DFT results

Nb2VMn3 (space group P63/mmc), spins parallel by PBEsol => lattice parameter a 4.879 angstrom, lattice parameter c 7.707 angstrom, mass per unit volume 8.396 g cm⁻³, mean nearest-neighbor separation 2.500 angstrom
Se2I (space group C2/m) by rev-vdW-DF2 => lattice parameter a 13.96 angstrom, lattice constant b 3.821 angstrom, lattice parameter c 7.664 angstrom, mass per unit volume 5.088 g cm⁻³, mean nearest-neighbor separation 2.655 angstrom, conventional unit cell angle β 114.5 °
TaNbAu6Zn4 (space group P4/mmm) by r2SCAN => lattice parameter a 2.960 angstrom, lattice parameter c 44.55 angstrom, mass per unit volume 14.62 g cm⁻³, mean nearest-neighbor separation 2.775 angstrom, distance from gold to the closest atom in its first coordination shell 2.749 angstrom, distance from gold to the furthest atom in its first coordination sphere 2.960 angstrom
Hf2Te3SCl4 (space group Cm) by HSE06+D3 => lattice parameter a 6.489 angstrom, lattice constant b 12.42 angstrom, lattice parameter c 7.377 angstrom, mass per unit volume 5.500 g cm⁻³, mean nearest-neighbor separation 2.527 angstrom, conventional unit cell angle β 111.9 °
LiCoN (space group Pmn21), +1.5% biaxial strain in the (010) plane by r2SCAN => lattice parameter a 2.817 angstrom, lattice constant b 4.711 angstrom, lattice parameter c 4.294 angstrom, mass per unit volume 4.656 g cm⁻³, mean nearest-neighbor separation 1.882 angstrom, distance from lithium to the closest atom in its first coordination shell 1.999 angstrom
CH4N2Se (space group P-421m) by HSE06+D3 (remark: doubtful: two programs disagree under rVV10) => lattice parameter a 6.216 angstrom
Co3Ag4Cu (space group P2/m), +0.5% biaxial strain in the (001) plane by PBEsol => lattice parameter a 4.758 angstrom, lattice constant b 2.662 angstrom, lattice parameter c 8.783 angstrom, mass per unit volume 10.05 g cm⁻³, mean nearest-neighbor separation 2.572 angstrom, distance from cobalt to the closest atom in its first coordination shell 2.462 angstrom
LaNiRhSn2 (space group P4/nmm) by r2SCAN => lattice parameter a 4.453 angstrom, lattice parameter c 10.54 angstrom, mass per unit volume 8.549 g cm⁻³, mean nearest-neighbor separation 2.731 angstrom
V3Se (space group I-42m), +3% uniaxial strain along [001] by r2SCAN => lattice parameter a 9.499 angstrom, lattice parameter c 4.879 angstrom, mass per unit volume 6.994 g cm⁻³, mean nearest-neighbor separation 2.430 angstrom, distance from selenium to the closest atom in its first coordination shell 2.468 angstrom, distance from selenium to the furthest atom in its first coordination sphere 2.507 angstrom
MnCoPdAu6 (space group Cm) by r2SCAN => lattice parameter a 8.949 angstrom, lattice constant b 4.032 angstrom, lattice parameter c 8.570 angstrom, mass per unit volume 15.77 g cm⁻³, mean nearest-neighbor separation 2.796 angstrom, conventional unit cell angle β 107.2 °
hexagonal HgO by HSE06+D3 => lattice parameter a 3.675 angstrom, lattice parameter c 8.852 angstrom, mass per unit volume 10.42 g cm⁻³, mean nearest-neighbor separation 2.031 angstrom, distance from mercury to the closest atom in its first coordination shell 2.031 angstrom, distance from mercury to the furthest atom in its first coordination sphere 2.031 angstrom; vs lab value: a = 3.577, c = 8.681 Å (trigonal), density 11.14 g/cm³ (trigonal)
AuTlI4 (space group C2/m), at 0.5 GPa by r2SCAN => lattice parameter a 8.179 angstrom, lattice constant b 13.98 angstrom, lattice parameter c 4.466 angstrom, mass per unit volume 6.279 g cm⁻³, mean nearest-neighbor separation 2.811 angstrom, distance from iodine to the closest atom in its first coordination shell 2.654 angstrom
Ba2TlPCl2 (space group P-6m2), -1.5% uniaxial strain along [1-100] by r2SCAN => lattice parameter a 4.455 angstrom, lattice parameter c 11.97 angstrom, mass per unit volume 4.638 g cm⁻³, mean nearest-neighbor separation 3.197 angstrom, distance from phosphorus to the closest atom in its first coordination shell 3.149 angstrom, distance from phosphorus to the furthest atom in its first coordination sphere 3.157 angstrom
LaMn2Si2N (space group Cmmm) by PBEsol => lattice parameter a 5.583 angstrom, lattice constant b 5.590 angstrom, lattice parameter c 5.326 angstrom, mass per unit volume 6.373 g cm⁻³, mean nearest-neighbor separation 2.240 angstrom
Cu2CdSiSe2Te2 (space group Fmm2) by PBEsol => lattice parameter a 8.322 angstrom, lattice constant b 8.388 angstrom, lattice parameter c 11.29 angstrom, mass per unit volume 5.739 g cm⁻³, mean nearest-neighbor separation 2.449 angstrom
Ca4GeTe2S3 (space group C2), -1.6% uniaxial strain along [100] by HSE06 => lattice parameter a 13.04 angstrom, lattice constant b 6.072 angstrom, lattice parameter c 9.300 angstrom, mass per unit volume 3.663 g cm⁻³, mean nearest-neighbor separation 2.761 angstrom, distance from sulfur to the closest atom in its first coordination shell 2.400 angstrom